Calculated properties

Within DFT-PBEsol, In4S2TeSe3 [#1] is found to have a mean electron effective mass of 0.11 m_e.
Within DFT-PBEsol, BAl2P2Sb [P3m1] is found to have a mean electron effective mass of 0.35 m_e.
Within DFT-PBEsol, YAgTe2 (yttrium silver telluride) [#164] (remark: doubtful: the gap is so narrow that the bands may be inverted) is found to have a mean electron effective mass of 0.33 m_e.
Within DFT-PBEsol, LaInSe3 [P21/m] is found to have a mean electron effective mass of 0.86 m_e.
Be2TeSe [Cmmm] was studied in r2SCAN+D3(BJ), where its mean electron effective mass equals 0.44 m_e.
Ga5NPAs3 [#8] was studied in DFT-r2SCAN (remark: doubtful: the gap is so narrow that the bands may be inverted), where its mean electron effective mass equals 0.06 m_e.
ilmenite-type calcium metaplumbate was studied in r2SCAN+rVV10, where its mean electron effective mass equals 0.37 m_e.
Within DFT-PBEsol, Pb2TiSnO6 (lead titanium tin oxide) [#99] (remark: doubtful) is found to have a mean electron effective mass of 0.77 m_e.
RhBaPO6 [#149] was studied in mBJ, where its mean electron effective mass equals 2.35 m_e.
SrHfAs2O8 [P-3m1] was studied in r2SCAN+D3(BJ), where its mean electron effective mass equals 0.51 m_e.
Al4N3P [#8] was studied in DFT-PBEsol (remark: doubtful: the gap is so narrow that the bands may be inverted), where its mean electron effective mass equals 0.26 m_e.
Within GLLB-SC, Bi3YS4Se2 [#6] is found to have a mean electron effective mass of 0.33 m_e.
Within DFT-r2SCAN, GaAlTe3 [Cc] is found to have a mean electron effective mass of 0.50 m_e.
Ti2Ru3Sb2 [R3m] was studied in optB88-vdW, where its mean electron effective mass equals 0.67 m_e.
K2Li2TiS4 (potassium lithium titanium sulfide) [#21] was studied in SCAN+rVV10 (remark: doubtful), where its mean electron effective mass equals 1.78 m_e.
YAgS2 (yttrium silver sulfide) [#156] was studied in DFT-r2SCAN, where its mean electron effective mass equals 0.93 m_e.